Simulation summary

Q: What does LAK give for LaRh3Si2 (P6/mmm) (r2SCAN structure)?
A: The ballistic conductance per area (across the (0001) plane) is 0.661 ×10¹⁵ S/m², the ballistic conductance per area (across the (10-10) plane) is 0.236 ×10¹⁵ S/m², the ballistic conductance per area (across the (11-20) plane) is 0.237 ×10¹⁵ S/m² and the ballistic conductance per area (across the (10-11) plane) is 0.560 ×10¹⁵ S/m².

Q: What does PBEsol give for hexagonal LuAgSn (P63mc, #186) (r2SCAN-optimized geometry)?
A: The ballistic conductance per area (across the (0001) plane) is 0.0968 ×10¹⁵ S/m², the ballistic conductance per area (across the (10-10) plane) is 0.158 ×10¹⁵ S/m², the ballistic conductance per area (across the (11-20) plane) is 0.163 ×10¹⁵ S/m² and the ballistic conductance per area (across the (10-11) plane) is 0.148 ×10¹⁵ S/m².

Q: What does r2SCAN give for AuCu3-type ScGa3 (remark: not checked against measurements)?
A: The ballistic conductance per area (across the (001) plane) is 0.818 ×10¹⁵ S/m², the ballistic conductance per area (across the (110) plane) is 0.815 ×10¹⁵ S/m², the ballistic conductance per area (across the (111) plane) is 0.796 ×10¹⁵ S/m² and the ballistic conductance per area (mean over all planes) is 0.814 ×10¹⁵ S/m².

Q: What does r²SCAN with spin–orbit coupling give for hexagonal Zr5Sn3N (P63/mcm, #193) (r2SCAN-optimized geometry)?
A: The ballistic conductance per area (across the (0001) plane) is 0.347 ×10¹⁵ S/m², the ballistic conductance per area (across the (10-10) plane) is 0.237 ×10¹⁵ S/m², the ballistic conductance per area (across the (11-20) plane) is 0.239 ×10¹⁵ S/m² and the ballistic conductance per area (across the (10-11) plane) is 0.322 ×10¹⁵ S/m².

Q: What does HSE06 give for hexagonal Ti5CuSb3 (P63/mcm, #193) (r2SCAN-optimized geometry)?
A: The ballistic conductance per area (across the (0001) plane) is 0.404 ×10¹⁵ S/m², the ballistic conductance per area (across the (10-10) plane) is 0.256 ×10¹⁵ S/m², the ballistic conductance per area (across the (11-20) plane) is 0.260 ×10¹⁵ S/m² and the ballistic conductance per area (across the (10-11) plane) is 0.368 ×10¹⁵ S/m².

Q: What does r2SCAN give for TaMoN (P4/nmm) (remark: not checked against measurements; the lattice has imaginary phonons at 295 K in one or more functionals)?
A: The ballistic conductance per area (across the (001) plane) is 0.206 ×10¹⁵ S/m², the ballistic conductance per area (across the (100) plane) is 0.742 ×10¹⁵ S/m², the ballistic conductance per area (across the (110) plane) is 0.650 ×10¹⁵ S/m², the ballistic conductance per area (across the (101) plane) is 0.693 ×10¹⁵ S/m², the ballistic conductance per area (across the (111) plane) is 0.633 ×10¹⁵ S/m² and the ballistic conductance per area (mean over all planes) is 0.569 ×10¹⁵ S/m².

Task: estimate the PBEsol result for tetragonal ZrNi2Si2 (I4/mmm, #139) (r2SCAN-optimized geometry).
Answer: ballistic conductance per area (across the (001) plane) 0.905 ×10¹⁵ S/m², ballistic conductance per area (across the (100) plane) 0.706 ×10¹⁵ S/m², ballistic conductance per area (across the (110) plane) 0.680 ×10¹⁵ S/m², ballistic conductance per area (across the (101) plane) 0.753 ×10¹⁵ S/m² and ballistic conductance per area (across the (111) plane) 0.690 ×10¹⁵ S/m²

Q: What does HSE06 give for orthorhombic LuSn2 (Cmcm, #63) (r2SCAN-relaxed structure, c < a < b)?
A: The ballistic conductance per area (across the (001) plane) is 0.586 ×10¹⁵ S/m², the ballistic conductance per area (across the (100) plane) is 0.492 ×10¹⁵ S/m², the ballistic conductance per area (across the (010) plane) is 0.416 ×10¹⁵ S/m², the ballistic conductance per area (across the (110) plane) is 0.486 ×10¹⁵ S/m², the ballistic conductance per area (across the (101) plane) is 0.525 ×10¹⁵ S/m² and the ballistic conductance per area (across the (011) plane) is 0.585 ×10¹⁵ S/m².

Q: What does PBEsol give for orthorhombic HfPtSi (Pnma, #62) (crystal structure from r2SCAN, cell edges b, a, c in order of increasing length)?
A: The ballistic conductance per area (across the (001) plane) is 0.0469 ×10¹⁵ S/m², the ballistic conductance per area (across the (100) plane) is 0.0455 ×10¹⁵ S/m², the ballistic conductance per area (across the (010) plane) is 0.0624 ×10¹⁵ S/m², the ballistic conductance per area (across the (110) plane) is 0.0601 ×10¹⁵ S/m², the ballistic conductance per area (across the (101) plane) is 0.0467 ×10¹⁵ S/m² and the ballistic conductance per area (across the (011) plane) is 0.0603 ×10¹⁵ S/m².

Q: What does r2SCAN give for orthorhombic MoRhP (Pnma, #62) (crystal structure from r2SCAN, cell edges b, a, c in order of increasing length)?
A: The ballistic conductance per area (across the (001) plane) is 0.200 ×10¹⁵ S/m², the ballistic conductance per area (across the (100) plane) is 0.237 ×10¹⁵ S/m², the ballistic conductance per area (across the (010) plane) is 0.371 ×10¹⁵ S/m², the ballistic conductance per area (across the (110) plane) is 0.332 ×10¹⁵ S/m², the ballistic conductance per area (across the (101) plane) is 0.230 ×10¹⁵ S/m² and the ballistic conductance per area (across the (011) plane) is 0.339 ×10¹⁵ S/m².

Task: estimate the HSE06 result for orthorhombic V2Al5Ge5 (Cmcm, #63) (structure optimized with r2SCAN, axes chosen so that b > c > a).
Answer: ballistic conductance per area (across the (111) plane) 0.202 ×10¹⁵ S/m²

Q: What does r²SCAN with spin–orbit coupling give for cubic VIr3 (Pm-3m, #221) (remark: not checked against measurements)?
A: The ballistic conductance per area (across the (001) plane) is 0.690 ×10¹⁵ S/m², the ballistic conductance per area (across the (110) plane) is 0.665 ×10¹⁵ S/m², the ballistic conductance per area (across the (111) plane) is 0.680 ×10¹⁵ S/m² and the ballistic conductance per area (mean over all planes) is 0.675 ×10¹⁵ S/m².

Q: What does LAK give for YNiGe3 (Cmmm) (r2SCAN structure, axes a < c < b)?
A: The ballistic conductance per area (across the (001) plane) is 0.411 ×10¹⁵ S/m², the ballistic conductance per area (across the (100) plane) is 0.438 ×10¹⁵ S/m², the ballistic conductance per area (across the (010) plane) is 0.192 ×10¹⁵ S/m², the ballistic conductance per area (across the (110) plane) is 0.431 ×10¹⁵ S/m², the ballistic conductance per area (across the (101) plane) is 0.394 ×10¹⁵ S/m² and the ballistic conductance per area (across the (011) plane) is 0.405 ×10¹⁵ S/m².

Q: What does r²SCAN with spin–orbit coupling give for Pt5SnP (P4/mmm) (r2SCAN structure) (remark: the lattice has imaginary phonons at 295 K in one or more functionals)?
A: The ballistic conductance per area (across the (001) plane) is 0.491 ×10¹⁵ S/m², the ballistic conductance per area (across the (100) plane) is 0.367 ×10¹⁵ S/m², the ballistic conductance per area (across the (110) plane) is 0.402 ×10¹⁵ S/m², the ballistic conductance per area (across the (101) plane) is 0.422 ×10¹⁵ S/m² and the ballistic conductance per area (across the (111) plane) is 0.418 ×10¹⁵ S/m².

Q: What does HSE06 give for orthorhombic CuTe (r2SCAN-relaxed structure, a < b < c) (remark: without dispersion, so weakly bound layers or chains may lie too far apart; the lattice has imaginary phonons at 295 K in one or more functionals)?
A: The ballistic conductance per area (across the (001) plane) is 0.0488 ×10¹⁵ S/m², the ballistic conductance per area (across the (100) plane) is 0.610 ×10¹⁵ S/m², the ballistic conductance per area (across the (010) plane) is 0.443 ×10¹⁵ S/m², the ballistic conductance per area (across the (110) plane) is 0.639 ×10¹⁵ S/m², the ballistic conductance per area (across the (101) plane) is 0.558 ×10¹⁵ S/m² and the ballistic conductance per area (across the (011) plane) is 0.390 ×10¹⁵ S/m².

Q: What does PBEsol give for cubic Laves phase Al2Lu (Fd-3m, #227) (r2SCAN-optimized geometry)?
A: The ballistic conductance per area (across the (001) plane) is 0.525 ×10¹⁵ S/m², the ballistic conductance per area (across the (110) plane) is 0.542 ×10¹⁵ S/m² and the ballistic conductance per area (across the (111) plane) is 0.550 ×10¹⁵ S/m².